HSE06 predicts that chlorine incorporated on the oxygen sublattice in cubic yttria has a r_min(Cl–Y), charge state q = +1 of 2.52 Å, a displacement of Cl from the lattice site in charge state +1 of 0.34 Å, a r_min(Cl–Y), charge state q = 0 of 2.53 Å, a displacement of Cl from the lattice site in charge state 0 of 0.35 Å, a r_min(Cl–Y), charge state q = -1 of 2.53 Å and a displacement of Cl from the lattice site in charge state -1 of 0.34 Å.